Computed values

## [Ta(C₃H₄O₃)(OH)₄]− in water, distorted octahedral, singlet, ligand bound by 1 alcohol O and 1 carboxyl O; ligand, in any protonation state: L-lactate
ωB97M-V/SMD//B3LYP-D4 with no outer waters results
Wiberg bond index (WBI) of the Ta–O(alcohol) bond to the ligand: 0.82
Ta-O(carboxyl) bond order (Wiberg): 0.42
lowest Wiberg index between tantalum and a hydroxo ligand: 0.76
Ta–OH Wiberg bond order (highest value): 0.82